Computed values

r²SCAN on r²SCAN+rVV10 geometries gives 2H-MoSe2 (P63/mmc) with Fe on 4.17% of the Mo sites (6.7×10²⁰ cm⁻³) (bulk layered crystal, periodic array of neutral dopants, at the undoped r2SCAN+rVV10 lattice, site symmetry mm2, no spin-orbit coupling) (remark: not checked against measurements; another form is close in energy, and other methods may prefer it) a band center of the minority-spin Fe d impurity band in the conduction band relative to E$_{VBM}$ of 1.54 eV, a bottom of the Fe d level in the conduction band in the minority-spin channel, referenced to the valence band maximum of 1.40 eV, an E$_{top}$ of the minority-spin Fe d conduction-band level − E$_{VBM}$ of 1.66 eV, an occupancy f of the Fe-d level in the CB (minority spin) of 0.0 % and a Fe-projected weight of the minority-spin Fe d level within the conduction band of 49 %.